Simulation summary

tetragonal Au2HgS2 in No. 92 | r2SCAN with spin-orbit coupling | VBM spin splitting (r2SCAN) 5 meV | r2SCAN-calculated Rashba SOC parameter α of the VB edge 0.37 eV Å | r²SCAN VB-edge uniaxial spin fraction 82 % | r²SCAN-calculated overall uniaxial share of spin polarisation at the valence band edge 82 % | conduction-band-edge spin splitting calculated with r²SCAN 2 meV